Computed values

compound & space group & system & functional & remark & result \\
\hline
LuWO4 & P2/c & (010) surface, 11.0 Å film & HSE03 & doubtful & conduction band minimum below the vacuum level 3.35 eV \\
Ta5Ni8 & R-3m & (10-11) surface, 4.1 Å film & optB88-vdW & doubtful: it includes the strain energy of another functional's geometry & surface formation energy 2.79 J/m2 \\
Al7P6As & Imm2, #44 & Mg_{Al} (site 1 of 4), 1-in-14 replacement & LDA & doubtful: it includes the strain energy of another functional's geometry & ΔE_sub 1.22 eV \\
BiBr & P-1, #2 & Sn_{Bi} (site 3 of 4), 1-in-16 replacement & LDA & doubtful & total spin moment m_s of the cell 0.095 Bohr magnetons; highest spin moment of any atom 0.020 Bohr magnetons \\
Nb3Ir5 & Amm2, #38 & - & r2SCAN & - & average DOS within approximately ±0.4 eV of the Fermi level 0.629 states/eV per atom; arithmetic mean of the Voigt and Reuss shear moduli 143.8 GPa; Hill Young's modulus E_H 370.8 GPa; Poisson's ratio (Hill) 0.289; aggregate compressional wave velocity V_P 5.380 km/s; aggregate shear-wave velocity V_S 2.930 km/s \\
MgV5Ru6 & Immm, #71 & (001) facet, 18.9 Å thick & PBEsol & - & workfunction 4.90 eV \\
MgTi2Pd4Zn & R-3m, #166 & neutral Pd_{Mg}, periodic cell with 32 atoms & N12 & - & average DOS within approximately ±0.4 eV of the Fermi level 0.920 states/eV per atom \\
Hf5NbAl2C4 & P3m1 & - & PBEsol & - & average DOS within approximately ±0.4 eV of the Fermi level 0.282 states/eV per atom \\